With r²SCAN, we obtain for tetragonal AgPd2Ca3 (P4/mmm, No. 123) a volume per atom of 22.7 Å³/atom.

Calculations on the (11-20) surface of InAl3BAs5 (R3m) (5.9 Å film) with HSE06 yield an ionization potential of 5.02 eV.

Calculations on In substituting for Tl in Y3Tl (R-3m) (under +0.75% of biaxial strain in the (111) plane, 1 in 9) with HSE06 yield an energy of substitution of -0.36 eV.

Calculations on arsenic incorporated on the germanium sublattice (AsGe) in C38-type manganese aluminum germanide (1 in 8) with optPBE-vdW yield a density of states N(E) averaged over approximately E_F ± 0.4 eV of 0.570 states/eV per atom, a spin polarization near E_F of -45.80 %, a M_tot per cell of 13.06 μ_B and a largest single-site spin moment (m_max) of 1.660 μ_B.

With r²SCAN, we obtain for a (1 0 0)-oriented surface of orthorhombic PtNa2Se2 (Cmc21, No. 36) (5.6 Å film) a nearest-neighbor distance averaged over all atoms of 2.605 Å, a film thickness t from the outermost nuclear positions of 4.043 Å and a shortest nearest-neighbor distance of 2.358 Å.

With r²SCAN+SOC, we obtain for monoclinic ordered YSi1.5Ge1.5 (C2/m, No. 12) (remark: doubtful: it includes the strain energy of another functional's geometry) a formation enthalpy of -0.41 eV/atom.

With HSE06, we obtain for the (11-20) surface of HfV3C4 (R-3m) (4.5 Å film) a work function of 4.10 eV.

With PBEsol, we obtain for a (11-20)-oriented surface of hexagonal ordered CaCuAs0.5Sb0.5 (P-6m2, No. 187) (4.3 Å film) an electron affinity χ of 3.15 eV.

With PBEsol, we obtain for tetragonal NiPt2W (I4/mmm, No. 139) an elastic Debye temperature θ_D of 362.6 K.

Calculations on gold incorporated on the zinc sublattice (AuZn) in tetragonal SnZn2Ag2 (P4/mbm, No. 127) (1 in 12) with PBEsol yield a density of states N(E) averaged over approximately E_F ± 0.4 eV of 0.286 states/eV per atom.

Calculations on the neutral oxygen self-interstitial (O_i) in tetragonal NbTiBa2O6 (P4/mmm, No. 123) (30-atom cell) with r²SCAN yield a density of states N(E) averaged over approximately E_F ± 0.4 eV of 0.131 states/eV per atom.

Calculations on a neutral magnesium monovacancy (VMg) (site 1 of 2) in orthorhombic GaMg3 (Pmmn, No. 59) (32-atom cell) with HSE06 yield a density of states N(E) averaged over approximately E_F ± 0.4 eV of 0.298 states/eV per atom.

With PBEsol, we obtain for a neutral Ag vacancy (16-fold site) in SrAg5 (F-43m) (24-atom cell) a density of states N(E) averaged over approximately E_F ± 0.4 eV of 0.386 states/eV per atom.

Calculations on orthorhombic Co5Fe (Cmmm, No. 65) with PBEsol yield a density of states N(E) averaged over approximately E_F ± 0.2 eV of 0.998 states/eV per atom, a spin polarization near E_F of -63.81 % and a largest single-site spin moment (m_max) of 2.591 μ_B.

Calculations on silver incorporated on the tantalum sublattice (AgTa) (3-fold site) in hexagonal TaN (tantalum nitride) (P-62m, No. 189) (11.1% Ag) with MS-B86bl yield a density of states N(E) averaged over approximately E_F ± 0.4 eV of 0.251 states/eV per atom.

Calculations on the (100) surface of BaMnPF (P4/nmm) (3.9 Å film) with r²SCAN+rVV10 yield a γ_surf of 0.87 J m⁻².

Calculations on Fe4Pt (I4/m) with PBEsol+DMFT yield a maximum dynamically screened moment of a d shell in the paramagnetic state of 2.274 μ_B and a maximum instantaneous local moment of a d shell of 2.612 μ_B.

With r²SCAN, we obtain for cobalt incorporated on the palladium sublattice (Co_Pd) in cubic PdV2 (Fd-3m, No. 227) (1 in 8) (remark: doubtful) a M_tot per cell of 3.537 μ_B.

Calculations on post-titanite CaGe2O5 with WC (remark: doubtful: it includes the strain energy of another functional's geometry) yield a formation enthalpy of -2.16 eV/atom.

Calculations on a (11-20)-oriented surface of trigonal Pu2O2S (plutonium(III) oxysulfide) (P-3m1, No. 164) (7.6 Å film) with PBEsol yield a nearest-neighbor distance averaged over all atoms of 2.312 Å, a film thickness t from the outermost nuclear positions of 5.785 Å and a shortest nearest-neighbor distance of 2.176 Å.

Calculations on orthorhombic Al3Zn5La2 (C222, No. 21) with r²SCAN yield a cell parameter a of 6.119 Å, a lattice parameter b of 6.124 Å and a lattice parameter c of 10.63 Å.

With r²SCAN, we obtain for monoclinic NiRh3Pd (Cm, No. 8) a theoretical electronic band gap of 0.00 eV.

With PBEsol, we obtain for the neutral selenium self-interstitial (Se_i) in monoclinic BiAcK2Se4 (P2/m, No. 10) (32-atom cell, from the pure elements) a formation energy of 0.56 eV.

Calculations on tetragonal IrNbSr (P4/nmm, No. 129) with PBEsol+DMFT yield a maximum dynamically screened moment of a d shell in the paramagnetic state of 0.134 μ_B, a maximum instantaneous local moment of a d shell of 1.753 μ_B and a quasi-particle mass in units of the bare band mass of 1.063.